Simulation summary

formula	space group	functional	remark	E_f [eV per atom]
ordered YSc1.5Ga0.5N3	No. 12	GGA-PBEsol	-	-1.58
Nb8Ir	No. 69	GGA-PBEsol	-	-0.19
PtAg2	No. 164	r²SCAN	-	-0.06
InGa5BAs7	No. 160	HSE	-	-0.27
MgLu2TiO6	P21/c	r²SCAN	-	-3.56
Co8NiAg	P3m1	OFR2	doubtful: it includes the strain energy of another functional's geometry	0.12
YScMn2CSi2	No. 8	r²SCAN	-	-0.63
AlSn4	No. 68	DFT-LDA	doubtful: it includes the strain energy of another functional's geometry	0.06